rhombohedral Al4C3, uniaxially strained by -1.2% along [1-100] / GGA-PBE / c lattice constant: 25.15 Å / density: 2.950 g/cm3 / ⟨dNN⟩: 1.968 Å / d_min(C–first shell): 1.928 Å / maximum first-shell C–neighbour separation r_max: 2.186 Å / average transverse strain: 0.269 % [experimental value: unstrained Al4C3 (D71, R-3m): density = 2.95 g/cm³; unstrained Al4C3 (D7_1 type, R-3m): a = 3.33, c = 24.98 Å]